DFT results

Q: What does r2SCAN give for orthorhombic rubidium cadmium bromide (RbCdBr3) (Pnma)?
A: The cell volume per atom is 32.0 Å³/atom.